Calculated properties

amorphous Ga-Zn oxide (Ga:Zn = 2:1), O atom (bonded to 2 Ga and 1 Zn; 3.14 Å from the defect) at an O vacancy holding one H (charge -1; as H on metal; the missing O was bonded to 3 Ga; nearest metals Ga at 1.5 Å, Ga at 1.7 Å, Ga at 2.1 Å, Zn at 3.6 Å and Ga at 3.6 Å) / r²SCAN (remark: such values missed their lab check; a learned potential made the glass; metals trap two of the electrons) / quadrupole coupling C_Q of ¹⁷O: 4.84 MHz / field-gradient asymmetry η: 0.80
the reaction WF6* → WF5* + F* on Si-terminated tetragonal WSi2(112) precovered with 3.2 N(CH3)2 per nm², 1.24 nm² cell / harmonic transition-state theory on r²SCAN+rVV10//rev-vdW-DF2 (remark: the same calculation in rev-vdW-DF2 missed its lab check on clean surfaces' barriers; any barrier to entering the layer is left out; may be too fast, as any rise to the separated fragments isn't counted) / log10 of the reaction probability per collision from the gas (300 °C, if the layer doesn't block it): 0.0
α-cristobalite SiO2(101) at a single-silanol coverage of 4.9 groups/nm², etch step (*CH2)SiF(CH3)2 + HF(g) → *CH3 + SiF2(CH3)2(g) (HF breaking the last Si-C back bond), 1.63 nm² surface cell / r²SCAN+rVV10 / zero-point correction to the activation barrier (from the adsorbed state): -0.10 eV / zero-point correction to the transition-state energy (relative to the separated reactants): -0.01 eV / zero-point correction to the adsorption energy before reaction: 0.08 eV / zero-point correction to the reaction energy (from the separated reactants to the separated products): 0.07 eV
V_O with 2 added H near the a-HfO2/a-SiO2 interface, 1.2 Å from interface 1 on the amorphous HfO2 side / HSE06 (remark: one site in one model; a metastable level; a nearby site is lower; a lower state of another sort isn't counted; this method missed its lab check) / transition level above valence band of amorphous HfO2 (+2/+1): 4.60 eV / transition level above valence band of amorphous HfO2 (+1/0): 2.19 eV
Ni/wurtzite ZnO(10-10) (single adatom, bare surface) / transition-state theory on rev-vdW-DF2 with r²SCAN+rVV10's prefactor (remark: the same calculation in r2SCAN+rVV10 missed its lab check on barriers; the adatom is metastable, as it's lower once it enters or rearranges the surface; assumes that the spin changes freely along the path) / rate per path of hopping in the easiest direction (25 °C): 630000 s⁻¹ / rate per path of hopping in the easiest direction (100 °C): 1.5e+07 s⁻¹ / rate per path of hopping in the easiest direction (250 °C): 5.4e+08 s⁻¹ / rate per path of hopping in the easiest direction (400 °C): 4e+09 s⁻¹
zinc-blende GaP, V_Ga–Mg_Ga center, minimum-energy configuration at every charge state / HSE06 (remark: not checked against measurements) / lowest principal value of the elastic dipole (positive if it expands the crystal) (charge -2, Fermi level at the valence band top): -23.0 eV / middle principal value of the elastic dipole (positive if it expands the crystal) (charge -2, Fermi level at the valence band top): -0.5 eV / highest principal value of the elastic dipole (positive if it expands the crystal) (charge -2, Fermi level at the valence band top): 0.5 eV
zinc-blende ZnS (F-43m), V_S–Al_Zn center, minimum-energy configuration at every charge state / DD-r²SCAN (remark: the pair may not be bound; not checked against measurements) / transition level above valence band (+1/-1): 2.78 eV / pressure coefficient of the transition level's height above the valence band (+1/-1): -35 meV/GPa / pressure coefficient of the transition level's depth below the conduction band (+1/-1): 97 meV/GPa
amorphous Zr2Al2O7, reaction Zr-O + H2 → Zr-H + H-O of one molecule with one Zr-O bond, at one 2.21 Å bond picked as typical, with the attacked Zr bonded to 7 O, and the leaving O to 2 Al and 1 Zr at angles of 97° and 139° to the bond / rev-vdW-DF2 on r²SCAN+rVV10 geometries (remark: barely checked against measurements; a learned potential made the glass; probably about 0.2 eV too low, to judge by coupled cluster on molecules; the search is unsure in glasses with a metal; includes the molecule's move from another atom, where it may react more easily; the attacked bond doesn't fully break; a higher saddle may lie on the way) / activation barrier (from the molecule's lowest state beside the bond): 1.36 eV
gaseous AsCl2(NEtMe), name: dichloro(ethylmethylamino)arsine / binary-encounter-Bethe (BEB) theory on G0W0 levels//ωB97X-D3(BJ) (remark: not checked against measurements) / total electron-impact ionization cross section at 70 eV: 21.8 Å² / total electron-impact ionization cross section at 100 eV: 20.9 Å² / total electron-impact ionization cross section at 200 eV: 16.2 Å² / total electron-impact ionization cross section at 500 eV: 9.32 Å² / total electron-impact ionization cross section at 1000 eV: 5.60 Å²
CdS (F-43m), under [100] uniaxial tensile stress / r²SCAN (remark: past the first instability in r2SCAN) / distance between the Cd-S neighbours that the load stretches most (at 55% tensile strain): 2.890 Å / distance between the Cd-S neighbours that the load stretches most (at 57.5% tensile strain): 2.890 Å
amorphous In-Zn-O with In:Zn = 1:1, In atom (bonded to 6 O; 3.31 Å from the defect) at interstitial H (charge -1; as a hydroxyl; nearest metals Zn at 2.3 Å, Zn at 2.5 Å, In at 2.8 Å, Zn at 3.3 Å and In at 3.3 Å) / r²SCAN (remark: such values missed their lab check, which had only other elements; a learned potential made the glass; it may ionize in a larger cell; metals trap two of the electrons, and in HSE06 such forms are almost never as stable as charge +1) / quadrupole coupling C_Q of ¹¹⁵In: -84 MHz / field-gradient asymmetry η: 0.58
amorphous Al2O3 film on amorphous InGaZnO4, Ga atom (bonded to 4 O at 1.89 to 2.01 Å and 1 S at 2.24 Å; bonded to the added S; 0.7 Å into the amorphous InGaZnO4 from the interface) at an O vacancy with added S (charge 0; 2.6 Å into the amorphous InGaZnO4 from the interface) in a stack / PBEsol ΔSCF on HSE06 geometries (remark: atoms' shifts narrowly missed their lab check; one small model of the interface) / core-level Ga 2p binding-energy shift (relative to the same atom without the defect): 0.07 eV / initial-state part of the Ga 2p shift (relative to the same atom without the defect): 0.40 eV / final-state (screening) part of the Ga 2p shift (relative to the same atom without the defect): -0.33 eV
amorphous indium gallium oxide (In:Ga = 2:1 in atomic ratio) with interstitial hydrogen, 180-atom supercell, sample 4 / HSE06 (relaxed in HSE06) + transition-state theory with r²SCAN prefactors (remark: a learned potential made the glass; the activation energy is too high, to judge by measurements) / log10 of the diffusivity's Arrhenius prefactor in cm²/s (charge +1, 100 to 400 °C): -2.4
GaF3(01-12) slab at its fivefold-coordinated site, reaction GaH* + 2 F* → Ga vacancy + GaHF2(g) at a top Ga atom (originally bonded to 5 F), 2.01 nm² surface cell / HSE06-D3(BJ)//r²SCAN+rVV10 (remark: not checked against measurements; a state may be metastable) / desorption energy of the etch product: 3.30 eV
amorphous InGaZnO_x (In/Ga/Zn molar ratio 3/2/1), In atom (bonded to 6 O at 2.11 to 2.39 Å), defect-free, melt-quenched sample 8 / LAK on r²SCAN geometries (remark: such values missed their lab check, which had only other elements; a learned potential made the glass) / quadrupole coupling C_Q of ¹¹⁵In: 242 MHz
amorphous-phase In2O3, O atom (bonded to 3 In; 2.21 Å from the defect) at an O vacancy holding one H (charge +1; as H on metal; the missing O was bonded to 3 In; nearest metals In at 2.1 Å, In at 2.2 Å, In at 2.3 Å, In at 3.1 Å and In at 3.2 Å) / r²SCAN (remark: not checked against measurements; a learned potential made the glass; without the cell's charged background, about 0.2 eV higher per unit of positive charge; with the core hole its sign may differ) / initial-state O 1s binding-energy shift (relative to its element's mean in the defect-free film): 0.05 eV / initial-state O 1s binding-energy shift (relative to the same atom without the defect): 0.10 eV